DFT results

fcc nickel, Ga–vacancy complex (Ga_Ni–V_Ni), in the lowest form on its migration path; PBEsol (remark: the same calculation in RPBE missed its lab check); lowest eigenvalue of the elastic dipole tensor (positive for lattice expansion): -2.9 eV; middle principal value of the elastic dipole tensor Pij (positive = expands the crystal): -2.1 eV; largest principal value of the elastic dipole tensor (positive for lattice expansion): -1.5 eV
stibnite Sb2S3 in Pnma, interstitial Ag; r2SCAN+rVV10 with HSE06 band edges (remark: a lower state may be missing; a further charge may be stable); most positive stable charge: 3 e; lowest stable charge state: -1 e